According to LAK on r2SCAN geometries, an O atom (bonded to 2 Ga and 1 Zn at 1.80 to 1.96 Å) in amorphous GaZnO_x (Ga/Zn = 1/2) (defect-free, quenched sample 7) (remark: such values missed their lab check; a learned potential made the glass) has a ¹⁷O quadrupole coupling constant (C_Q) of 4.91 MHz.
According to HSE06 ΔSCF on r2SCAN geometries, a sulfur substitutional complexed with a sulfur substitutional in cubic diamond (carbon) (charge +2, atom: C with 3 C at 1.52 to 1.54 Å and 1 S at 1.68 Å, 1.7 Å from the defect) (remark: such values missed their lab check; one k-point can split like atoms by about 0.3 eV) has a C 1s XPS chemical shift relative to the defect-free host of 2.50 eV.
According to HSE06 + transition-state theory with r2SCAN prefactors, F interstitial in amorphous In-Ga-O (In:Ga = 3:1) (mean over sites) (remark: a learned potential made the glass; not checked against measurements; a lower hop is often missed; one hop doesn't show how mobile it is) has a lg of the lowest-barrier F migration-hop rate in s⁻¹, charge -1, at 100 °C of 0.1, a lg of the lowest-barrier F migration-hop rate in s⁻¹, charge -1, at 250 °C of 3.7 and a lg of the lowest-barrier F migration-hop rate in s⁻¹, charge -1, at 400 °C of 5.7.
According to r²SCAN, magnesium and silicon co-doped AlN, hexagonal BN-like polymorph with planarity enforced, 16.7% and 16.7% of cation sites respectively (clamped to the wurtzite phase's (0001) plane at +1% biaxial strain, one quasi-random Al32Mg8Si8N48 cell) (remark: not checked against measurements) has a unit-cell parameter a of 3.151 Å and a c of 4.388 Å.
At the r²SCAN level, silicon replacing oxygen in magnesium aluminum oxide spinel [Fd-3m, #227] (remark: the spin is unsure) shows a number of unpaired electrons (q = -2) of 0.0.
At the optB88-vdW//rev-vdW-DF2 level, CH3CH adsorbed on Al-terminated NiAl(100) (remark: the same calculation in rev-vdW-DF2 missed its lab check) shows a formation energy relative to CH4(g) and H2(g) of 0.71 eV.
At the r²SCAN level, a Zn atom (bonded to 5 O; to 4 O without the defect; 2.63 Å from the defect) at interstitial H (charge +1; as a hydroxyl; nearest metals Ga at 2.4 Å, Ga at 2.4 Å, Zn at 2.6 Å, Zn at 2.7 Å and In at 2.8 Å) in In-Ga-Zn oxide (amorphous, 1:2:1 metal atomic ratio) (remark: such values missed their lab check; a learned potential made the glass) shows a C_Q(⁶⁷Zn) of -35.4 MHz and an electric field gradient asymmetry parameter of 0.16.
At the r2SCAN with semicore states level, a Zn atom (bonded to 4 O at 1.88 to 2.06 Å) in amorphous InZnO_x (In/Zn = 2/1) (defect-free, quenched sample 8) (remark: such values missed their lab check; a learned potential made the glass) shows a C_Q(⁶⁷Zn) of -23.3 MHz.
According to r2SCAN ΔSCF on r2SCAN+rVV10 geometries, a surface Hf atom (bonded to 6 O, and to Cl of the adsorbate; 1.3 Å below the adsorbate-free surface's top heavy atom; one of 4 alike) beside reacted GeCl4 (split into Cl3Ge (on Hf and O) and Cl (on Hf)) on HfO2(-111) (monoclinic, clean surface) (coverage 0.76 per nm²) (remark: its lab check passed, but had no case like this; other products may be lower; less sure for a transition metal in a compound) has a Hf 4f7/2 core-level shift with respect to the substrate line of 0.11 eV, an initial-state contribution to the Hf 4f7/2 core-level shift relative to the substrate peak of 0.09 eV and a relaxation contribution to the Hf 4f7/2 chemical shift with respect to the substrate peak of 0.02 eV.
At the r²SCAN level, Ir migration by the vacancy mechanism in TiSi [Pnma] (on Ti's site, paired with a vacancy of Ti, axes b < c < a) shows a Bader charge of Ir in the lowest-energy configuration of -1.18 e, a magnetic moment of Ir in the lowest-energy state of 0 Bohr magnetons, a defect relaxation volume in the ground state of -5.7 Å³ and a d_min(Ir-Si) in the lowest-energy configuration of 2.45 Å.
At the harmonic transition-state theory on rev-vdW-DF2 level, Si3H8(a) → SiH3SiH2SiH2(a) + H(a) on Si-terminated TaSi2(10-12) predosed to a coverage of 6.5 I atoms/nm² (1.53 nm² cell) (remark: this method missed its lab check on clean surfaces' barriers; the surface itself rearranges; an adsorbed state may be short-lived; it may split as it lands; the search may have missed a lower arrangement of the layer; the barrier may be far too high, as the top wasn't joined to the reactant; no saddle, as the path falls straight to the products; further bonds break past the saddle) shows a log10 of the forward rate constant in s⁻¹ at 200 °C of -8.5, a log10 of the forward rate constant in s⁻¹ at 300 °C of -5.1 and a log10 of the forward rate constant in s⁻¹ at 400 °C of -2.8.
According to HSE06, tungsten replacing gallium in ZB gallium(III) arsenide (charge 0, spin 1/2, about D2d symmetry, nucleus: As with 4 Ga at 2.45 to 2.46 Å, 4.7 Å from the atom with the most spin, mean of 4 alike) (remark: the ground state is unsure; the isotropic part lacks core polarization; in a test radical the isotropic part was over 25% off the all-electron value) has a ⁷⁵As A-tensor principal value closest to zero of 3.83 MHz, a ⁷⁵As principal hyperfine coupling constant of intermediate magnitude of 4.66 MHz and a ⁷⁵As principal hyperfine coupling constant of largest magnitude of 5.75 MHz.